First-principles data

With rev-vdW-DF2, we obtain for an ordered monolayer of the sulfonic acid C4H10O3S (R-SO3H → RSO3* + H*, R = butyl, H* on a surface anion) on bare rutile TiO2(110) (3.49 molecules per nm², 2 per cell) (remark: sensitive to the slab's thickness) a number of gauche bonds in the tails of 0 per cell, a mean number of bonds to the surface of 1.5 per molecule and a mean bond length from the molecule's O to the surface's Ti of 2.06 Å.

Calculations on an ordered monolayer of the amine C8H19N (R-NH2 → RNH2*, R = octyl) on clean Rh(111) (4.02 molecules per nm², 1 per cell) with rev-vdW-DF2 yield a number of gauche bonds in the tails of 0 per cell, a mean number of bonds to the surface of 1 per molecule and a bond length from the molecule's N to the surface's Rh of 2.15 Å.

Calculations on an ordered monolayer of the carboxylic acid C13H23F3O2 (R-COOH → RCOO* + ½ H2, R = 12,12,12-trifluorododecyl) on bare Ta(110) (3.26 molecules per nm², 1 per cell) with rev-vdW-DF2 (remark: a carboxylate has bent over, and binds through its carbon too) yield a number of gauche bonds in the tails of 0 per cell, a mean number of bonds to the surface of 7 per molecule, a mean bond length from the molecule's O to the surface's Ta of 2.14 Å and a mean bond length from the molecule's C to the surface's Ta of 2.60 Å.

Calculations on an ordered monolayer of the sulfonic acid C8H18O3S (R-SO3H → RSO3* + H*, R = octyl, H* on a surface anion) on bare (110)-oriented RuO2 surface (3.4 molecules per nm², 2 per cell) with rev-vdW-DF2 (remark: r2SCAN+rVV10's magnetism here may be an artefact; without spin, though the layer may be magnetic) yield a number of gauche bonds in the tails of 0 per cell, a mean number of bonds to the surface of 1.5 per molecule and a mean bond length from the molecule's O to the surface's Ru of 2.08 Å.

Calculations on an ordered monolayer of the carboxylic acid C7H5F9O2 (R-COOH → RCOO* + ½ H2, R = 1H,1H,2H,2H-perfluorohexyl) on clean Mo(110) (2.86 molecules per nm², 1 per cell) with rev-vdW-DF2 (remark: a carboxylate has bent over, and binds through its carbon too) yield a number of gauche bonds in the tails of 0 per cell, a mean number of bonds to the surface of 6 per molecule, a mean bond length from the molecule's O to the surface's Mo of 2.17 Å and a mean bond length from the molecule's C to the surface's Mo of 2.46 Å.

With rev-vdW-DF2, we obtain for an ordered monolayer of the thiol C18H38S (R-SH → RS* + ½ H2, R = octadecyl) on bare CoSi2(111), ending in a Si-Co-Si trilayer (4.1 molecules per nm², 2 per cell) a number of gauche bonds in the tails of 0 per cell, a mean number of bonds to the surface of 2 per molecule, a mean bond length from the molecule's S to the surface's Si of 2.23 Å and a mean bond length from the molecule's S to the surface's Co of 2.31 Å.

With rev-vdW-DF2, we obtain for an ordered monolayer of the carboxylic acid C5H10O2 (R-COOH → RCOO* + ½ H2, R = butyl) on bare RuAl(110) (5.32 molecules per nm², 2 per cell) (remark: r2SCAN+rVV10's magnetism here may be an artefact) a number of gauche bonds in the tails of 0 per cell, a mean number of bonds to the surface of 2 per molecule, a mean bond length from the molecule's O to the surface's Al of 1.91 Å and a mean bond length from the molecule's O to the surface's Ru of 2.13 Å.

Calculations on an ordered monolayer of the amine C18H39N (R-NH2 → RNH2*, R = octadecyl) on bare (10-10)-oriented AlN surface (3.24 molecules per nm², 1 per cell) with rev-vdW-DF2 (remark: protons moved, so the layer isn't quite the equation's product) yield a number of gauche bonds in the tails of 0 per cell, a mean number of bonds to the surface of 1 per molecule and a bond length from the molecule's N to the surface's Al of 1.84 Å.

With rev-vdW-DF2, we obtain for an ordered monolayer of the carboxylic acid C12H24O3 (R-COOH → RCOO* + ½ H2, R = 11-hydroxyundecyl) on clean Ag(111) (4.63 molecules per nm², 1 per cell) a number of gauche bonds in the tails of 0 per cell, a mean number of bonds to the surface of 3 per molecule and a mean bond length from the molecule's O to the surface's Ag of 2.36 Å.

With rev-vdW-DF2, we obtain for an ordered monolayer of the carboxylic acid C12H25NO2 (R-COOH → RCOO* + H*, R = 11-aminoundecyl, H* on a surface anion) on clean monoclinic HfO2(-111) (2.29 molecules per nm², 1 per cell) a number of gauche bonds in the tails of 0 per cell, a mean number of bonds to the surface of 2 per molecule and a mean bond length from the molecule's O to the surface's Hf of 2.21 Å.

Calculations on an ordered monolayer of the phosphonic acid C8H19O3P (R-PO(OH)2 → RPO3* + H2, R = octyl) on bare Ni(111) (3.85 molecules per nm², 1 per cell) with rev-vdW-DF2 yield a number of gauche bonds in the tails of 0 per cell, a mean number of bonds to the surface of 3 per molecule and a mean bond length from the molecule's O to the surface's Ni of 1.90 Å.

Calculations on an ordered monolayer of the phosphonic acid C10H6F17O3P (R-PO(OH)2 → RPO3H* + H*, R = 1H,1H,2H,2H-perfluorodecyl, H* on a surface anion) on bare (100)-oriented MgO surface (2.84 molecules per nm², 1 per cell) with rev-vdW-DF2 yield a number of gauche bonds in the tails of 0 per cell, a mean number of bonds to the surface of 2 per molecule and a mean bond length from the molecule's O to the surface's Mg of 2.05 Å.

With rev-vdW-DF2, we obtain for an ordered monolayer of the phosphonic acid C12H27O3P (R-PO(OH)2 → RPO3* + H2, R = dodecyl) on clean Al(111) (4.15 molecules per nm², 2 per cell) a number of gauche bonds in the tails of 0 per cell, a mean number of bonds to the surface of 3 per molecule and a mean bond length from the molecule's O to the surface's Al of 1.86 Å.

Calculations on an ordered monolayer of the carboxylic acid C13H23F3O2 (R-COOH → RCOO* + ½ H2, R = 12,12,12-trifluorododecyl) on clean Au(111) (3.43 molecules per nm², 1 per cell) with rev-vdW-DF2 (remark: without the herringbone reconstruction) yield a number of gauche bonds in the tails of 0 per cell, a mean number of bonds to the surface of 2 per molecule and a mean bond length from the molecule's O to the surface's Au of 2.25 Å.

With rev-vdW-DF2, we obtain for an ordered monolayer of the aminosilane C14H16F17NSi (O-H* + R-SiMe2(NMe2) → O-SiMe2R* + HNMe2, R = 1H,1H,2H,2H-perfluorodecyl) on α-quartz SiO2(10-10) with 7.6 vicinal silanols per nm² (2.55 molecules per nm², 2 per cell) a number of gauche bonds in the tails of 0 per cell, a mean number of bonds to the surface of 1 per molecule and a mean bond length from the molecule's Si to the surface's O of 1.71 Å.

Calculations on an ordered monolayer of the carboxylic acid C12H25NO2 (R-COOH → RCOO* + ½ H2, R = 11-aminoundecyl) on clean Pt(111) (5 molecules per nm², 1 per cell) with rev-vdW-DF2 yield a number of gauche bonds in the tails of 0 per cell, a mean number of bonds to the surface of 2 per molecule and a mean bond length from the molecule's O to the surface's Pt of 2.12 Å.

Calculations on an ordered monolayer of the thiol C4H10S (R-SH → RS* + H*, R = butyl, H* on a surface anion) on bare (10-10)-oriented GaN surface (4.06 molecules per nm², 2 per cell) with rev-vdW-DF2 yield a number of gauche bonds in the tails of 0 per cell, a mean number of bonds to the surface of 1.5 per molecule and a mean bond length from the molecule's S to the surface's Ga of 2.43 Å.

With rev-vdW-DF2, we obtain for an ordered monolayer of the amine C4H11N (R-NH2 → RNH2*, R = butyl) on bare Pd(111) (4.36 molecules per nm², 2 per cell) (remark: r2SCAN+rVV10's magnetism here may be an artefact) a number of gauche bonds in the tails of 0 per cell, a mean number of bonds to the surface of 1 per molecule and a mean bond length from the molecule's N to the surface's Pd of 2.18 Å.

Calculations on an ordered monolayer of the sulfonic acid C8H18O3S (R-SO3H → RSO3* + H*, R = octyl, H* on a surface anion) on clean β-Ga2O3 (010) surface (2.91 molecules per nm², 2 per cell) with rev-vdW-DF2 yield a number of gauche bonds in the tails of 0 per cell, a mean number of bonds to the surface of 1.5 per molecule and a mean bond length from the molecule's O to the surface's Ga of 1.92 Å.

With rev-vdW-DF2, we obtain for an ordered monolayer of the amine C12H27N (R-NH2 → RNH2*, R = dodecyl) on bare WC(0001), ending in W (5.47 molecules per nm², 2 per cell) a number of gauche bonds in the tails of 0 per cell, a mean number of bonds to the surface of 1 per molecule and a mean bond length from the molecule's N to the surface's W of 2.34 Å.

Calculations on an ordered monolayer of the alcohol C4H10O (R-OH → RO* + H*, R = butyl, H* on a surface anion) on bare La2O3(0001) in its hexagonal polymorph (4.99 molecules per nm², 2 per cell) with rev-vdW-DF2 (remark: includes a rearrangement of the surface) yield a number of gauche bonds in the tails of 0 per cell, a mean number of bonds to the surface of 3 per molecule and a mean bond length from the molecule's O to the surface's La of 2.64 Å.

With rev-vdW-DF2, we obtain for an ordered monolayer of the alkene C20H40 (Ge-H* + R-CH=CH2 → Ge-CH2CH2R*, R = octadecyl) on H-passivated Ge(111) surface with one H per top-layer Ge (4.81 molecules per nm², 2 per cell) a number of gauche bonds in the tails of 0 per cell, a mean number of bonds to the surface of 1 per molecule and a mean bond length from the molecule's C to the surface's Ge of 2.01 Å.

With rev-vdW-DF2, we obtain for an ordered monolayer of the thiol C11H24OS (R-SH → RS* + H*, R = 11-hydroxyundecyl, H* on a surface anion) on bare SnO2(110) in the rutile structure (2.33 molecules per nm², 1 per cell) (remark: sensitive to the slab's thickness) a number of gauche bonds in the tails of 0 per cell, a mean number of bonds to the surface of 1 per molecule and a bond length from the molecule's S to the surface's Sn of 2.51 Å.

Calculations on an ordered monolayer of the aminosilane C22H49NSi (O-H* + R-SiMe2(NMe2) → O-SiMe2R* + HNMe2, R = octadecyl) on hydroxylated wurtzite ZnO(0001), with 5.6 bridging OH per nm² (2.22 molecules per nm², 2 per cell) with rev-vdW-DF2 (remark: the polar slab has an unscreened field) yield a number of gauche bonds in the tails of 0 per cell, a mean number of bonds to the surface of 1 per molecule and a mean bond length from the molecule's Si to the surface's O of 1.65 Å.